DFT results

When the neutral Va_Pd defect in In7 Pd3 (Im-3m) (μ_Pd at the Pd-rich limit) is calculated with r²SCAN, the unrelaxed defect formation energy is 1.94 eV and the ΔM_tot is 0.0 μB.
We ran HSE on the (110) face of Au1 K3 Sn4 (Pmmn) (terminated by half a layer of K, with K and Sn beneath, from the bulk band edges) and found that its electron affinity χ is 2.13 eV.
When the Tb_Na defect in H6 Li1 N3 Na2 (P42/m) (Wyckoff position 2a (0, 0, 0)) is calculated with DD-RSH-CAM (remark: further charges may be stable; 4f levels left out), the double donor level (+2/+1) above Ev is 6.08 eV, the double donor level (+2/+1) below Ec is 0.11 eV, the donor level (+1/0) above Ev is 6.17 eV and the donor level (+1/0) below Ec is 0.03 eV.
When the P_Si–C_N pair in sinoite (Si2N2O) is calculated with r²SCAN, the association energy for (C_N–P_Si) (q = +1) formed from C_N (q = 0) + P_Si (q = +1) (isolated defects minus complex) is 0.48 eV, the association energy for (C_N–P_Si) (q = 0) formed from C_N (q = -1) + P_Si (q = +1) (isolated defects minus complex) is 1.72 eV and the association energy for (C_N–P_Si) (q = -2) formed from C_N (q = -1) + P_Si (q = -1) (isolated defects minus complex) is -0.24 eV.
When the C_O defect in O7 Si2 Y2 (P21/m) (site multiplicity 2, Wyckoff letter e, coordinates 0.99 0.25 0.34) is calculated with r²SCAN with HSE06 band edges (remark: further charges may be stable), the number of unpaired electrons in the +4 charge state is 0.00, the number of unpaired electrons in the +2 charge state is 0.00, the number of unpaired electrons in the 0 charge state is 2, the number of unpaired electrons in the -1 charge state is 1 and the number of unpaired electrons in the -2 charge state is 0.00.
We ran r²SCAN+rVV10 on Ce2 I2 Si1 (P-3m1) and found that its net magnetic moment μ is 0.00 μB/atom.
We ran HSE on interstitial H in rutile TiO2 (P42/mnm) (remark: sensitive to the host's soft mode) and found that its donor level (+1/0) above Ev is 3.16 eV and its donor level (+1/0) below Ec is 0.22 eV.
When a random solid solution of W0.65Zr0.35S2 (R3m) is calculated with r²SCAN+rVV10, the mean atomic volume is 19.5 Å³/atom.
When the (01-18) surface of CdGaSbSe (R3m) (ending in CdGaSb over Se, from the bulk band edges) is calculated with HSE, the ionisation energy is 5.12 eV.
When the (111) face of C10H8CoN6O4S2 (P-1) (H-terminated, with CHO, CN (out of CHN) and CHN beneath, from the bulk band edges) is calculated with HSE, the electron affinity χ is 3.28 eV.
When the N_Te defect in Ba1 Pd1 Te1 (I41md) (under the most favorable growth conditions for the defect) is calculated with r²SCAN+rVV10 with HSE06 band edges, the defect formation energy of the +1 charge state for EF at the valence band edge is 2.95 eV, the defect formation energy of the 0 charge state for EF at the valence band edge is 2.77 eV and the defect formation energy of the -1 charge state for EF at the valence band edge is 3.42 eV.
When the O_i–C_Si pair in β-Si3N4 (P63/m) is calculated with PBE0 (remark: C_Si–O_i(+2) can rearrange into a lower defect; C_Si–O_i(0) can rearrange into a lower defect; C_Si–O_i can rearrange into a lower defect; the host may rearrange around C_Si–O_i(+2)), the transition level (+2/0) above Ev is 0.46 eV.